HSE06 on r2SCAN geometries gives an In atom (bonded to 5 O; to 6 O without the defect; 2.62 Å from the defect) at an O vacancy holding one H (charge -1; as H on metal; the missing O was bonded to 2 In, 1 Ga and 1 Zn; nearest metals Ga at 1.7 Å, Zn at 2.6 Å, In at 2.6 Å, In at 3.0 Å and Zn at 3.4 Å) in amorphous InGaZnO$_4$ with a low mass density of 4.75 g cm⁻³ (remark: such values missed their lab check, which had only other elements; a learned potential made the glass; it may ionize in a larger cell; metals trap two of the electrons, and in HSE06 such forms are almost never as stable as charge +1; includes a lasting rearrangement of the glass) a quadrupole coupling constant C_Q of ¹¹⁵In of 265 MHz.
r2SCAN-D4//ωB97X-D3(BJ) gives the gas-phase dissociative ionization e⁻ + SiMe3(NHtBu) → SiMe2(NHtBu)⁺ + CH3 + 2 e⁻ (remark: not checked against measurements) a 0 K thermochemical limit for the reaction of 9.03 eV.
harmonic transition-state theory on optB88-vdW//rev-vdW-DF2 gives CH$_2$CH$_2$CCCHCHC* dissociation to CHCH$_2$CCCHCHC* + H* at the (211) surface of iridium (remark: the same calculation in rev-vdW-DF2 missed its lab check on barriers) a log10 of the forward rate coefficient in s⁻¹ at 200 °C of 9.6, a log10 of the forward rate coefficient in s⁻¹ at 300 °C of 10.2, a log10 of the forward rate coefficient in s⁻¹ at 400 °C of 10.7 and a common logarithm of the rate constant of the back reaction in s⁻¹ per site, at 300 °C and unit coverages of 7.2.
RPBE on rescaled rev-vdW-DF2 geometries gives the Co/Si-terminated CoSi(100) slab with H substituted for one of its top-layer Si atoms (H sits at the side of the vacancy, whose formation is included) (remark: the same calculation in rev-vdW-DF2 missed its lab check on pure metals; the clean slab may be magnetic; run without spin, though it may be magnetic) a substitution energy (H taken from gaseous ½ H2, Si returned to solid Si) of 1.66 eV.
PBEsol predicts that He migration by the interstitial mechanism in MnP-type NiSi in Pnma (path: the lowest for long-range travel along one line) (remark: not checked against measurements) has a migration barrier of 1.06 eV, a migration volume (positive if pressure raises the barrier) of 3.4 Å^3, a strain derivative of the migration barrier for biaxial strain in the (001) plane (tensile positive) of -30 meV/% and a change in migration barrier per unit tensile strain, uniaxial stress along [100] of -22 meV/%.
harmonic transition-state theory on RPBE//rev-vdW-DF2 gives cyclo[C(CH$_3$)(SiCl$_2$)CHCHCHCH]* → cyclo[C(CH$_3$)(SiCl)CHCHCHCH]* + Cl* on the Sc/Si-terminated ScSi(010) surface (axes c < a < b) a log10 of the forward rate coefficient in s⁻¹ at 200 °C of 9.5, a log10 of the forward rate coefficient in s⁻¹ at 300 °C of 10.1 and a log10 of the forward rate coefficient in s⁻¹ at 400 °C of 10.5.
HSE06 + transition-state theory with a kT/h prefactor predicts that a regular Ga-O bond near the interface of amorphous Al2O3 on amorphous InGaZnO4 (2.3 Å into the amorphous InGaZnO4 from interface 1, total charge 0, reaction: among the atoms of Ga-O + HF, a step that breaks Ga-O and O-H and forms O-H) (remark: one path at one site in one model; a more direct path may be much lower; not checked against measurements) has a log10 of the ZPE-corrected forward rate constant in s⁻¹ at 125 °C of 8.7, a log10 of the ZPE-corrected forward rate constant in s⁻¹ at 400 °C of 10.6, a log10(k$_{rev}$/s⁻¹) with zero-point energy correction at 125 °C of 5.6 and a log10(k$_{rev}$/s⁻¹) with zero-point energy correction at 400 °C of 8.8.
r2SCAN predicts that a Ga atom (neighbours O at 1.81, 1.86, 1.86 and 1.88 Å; nearest metal In at 3.02 Å; 4.84 Å from the defect) at an O vacancy holding two H (charge +1; as H2; the missing O was bonded to 1 In, 2 Ga and 1 Zn; nearest metals Ga at 2.1 Å, Ga at 2.3 Å, In at 2.4 Å, Zn at 2.8 Å and Ga at 3.4 Å) in amorphous In-Ga-Zn oxide (In:Ga:Zn = 2:3:1) (remark: a learned potential made the glass; this form is never the stable one in HSE06) has a site-projected s spin magnetisation (PAW sphere) of 0.005 electrons, a l = 1 projected spin population in the atom's PAW augmentation sphere of 0.005 electrons and a d-projected spin population within the atomic PAW sphere of 0.001 electrons.